DFT results

MACE-MPA-0 (machine-learned potential) gives PdNi3Si2 in P4mm a lowest optical phonon at the zone centre (negative if imaginary) of 116.2 cm⁻¹.

HLE16 predicts that Rb2KTlCl4 in P2/m, monoclinic (using the Rb2KTlBr4 cell parameters) has a calculated band gap of 5.81 eV.

r²SCAN gives Zn2Sn3O8 in C2/m, monoclinic a formation energy of -1.69 eV per atom.

AM05 gives In2AlGaSe4 in C2, monoclinic (using the In2AlGaS4 cell parameters) (remark: doubtful: it relaxed to a cell whose proportions differ from the given one's by over 8%) a calculated band gap of 0.77 eV.

PBEsol gives CaLa2TiO6 in C2/m a transverse speed of sound in a polycrystal of 3.001 km/s and an elastic Debye temperature of 422.9 K.

vdW-DF predicts that Mg3SnSe4 in P4/mmm (on the lattice of Mg3SnS4) has a density of states within about 0.2 eV of the Fermi level of 0.026 states/eV per atom.

r²SCAN gives BaMg2ZnGa in I4mm a resistivity times mean free path, ρλ (along c) of 14.70 10⁻¹⁶ Ω m².

PBE0 predicts that AuInI4 in I-4, tetragonal has a calculated band gap of 3.28 eV.

PET-OMat-S (machine-learned potential) predicts that NiGeO3 in R3c, rhombohedral (remark: not the ground state) has a bulk modulus of 187 GPa.

GW (G0W0 from r2SCAN) predicts that InGa5Sb6 in R3, rhombohedral (under biaxial strain of -1% in the (0001) plane) has a calculated smallest direct gap of 0.649 eV.

PBEsol on HSE06 bands + SOC gives SiP in R3m, rhombohedral (under 2 GPa pressure) (remark: doubtful) a hole mobility at 300 K (mean over directions) of 483.6 cm²/(V s) and a hole mobility at 300 K (along c) of 964.2 cm²/(V s).

r²SCAN predicts that Sr2Bi2S5 in C2/m, monoclinic has a static dielectric constant of 51.7.

r2SCAN+rVV10 gives MgCdSi2P4 in I-4, tetragonal a formation energy of -0.40 eV per atom.

r²SCAN predicts that LaMn2AlGaSi in P4mm (remark: doubtful: it relaxed to a cell whose proportions differ from the given one's by over 8%) has a volume of 19.5 Å³ per atom.

PBEsol gives CdInGaSe2Te2 in C2, monoclinic (under 1 GPa pressure) (remark: doubtful) a mean electronic relative permittivity of 9.305 and a long-wavelength refractive index (mean over directions) of 3.050.

Measurements on MgLa (Pm-3m) find a band gap of 0 eV (a metal, no gap). HSE06 gives MgLa in P4/nmm a calculated band gap of 0.00 eV.